gaseous PhPO3H2, name: phenylphosphonic acid by ωB97X-D3(BJ) → highest sum of Hirshfeld atomic charges within one CH group 0.04 e